{"compound": "the gas-phase reaction Si(CH3)3(OCH(CH2N(CH3)2)(CH3)) → Si(CH3)3(OCH(CH2NCH3)(CH3)) + CH3", "method": "a collision-limit estimate on ωB97M(2)//PBE0-D3(BJ) with Lindemann falloff", "remark": "not checked against measurements", "log10 of the upper-bound first-order rate constant (s⁻¹) at 300 °C under 100 Pa of N2": -10.3}
{"compound": "gas-phase reaction Al(C2H5)2Cl → Al(C2H5)2 + Cl", "method": "a collision-limit estimate on ωB97M(2)//PBE0-D3(BJ) with Lindemann falloff", "remark": "not checked against measurements", "log10 of the upper-bound first-order rate constant (s⁻¹) at 300 °C under 100 Pa of N2": -30.0}